Simulation summary

[r2SCAN+rVV10] W(CO)6 on clean AlN(10-10), coverage 1.08 per nm², intact (remark: at best metastable, as a reacted form is lower in r2SCAN+rVV10; a bond of the surface opens): shortest O_ads–Al_surf bond distance = 1.77 angstrom, shortest C_ads–N_surf bond distance = 1.35 angstrom, largest C-O bond length change, adsorbed minus free molecule = 0.184 angstrom, largest W-C bond length change, adsorbed minus free molecule = 0.173 angstrom
[r2SCAN+rVV10] adsorption structure of O2 on bare, non-hydroxylated α-Al2O3(1-102), coverage 0.82 per nm², intact: shortest O_ads–Al_surf bond distance = 2.29 angstrom, largest change in d(O–O) from the free to the adsorbed molecule = 0.000 angstrom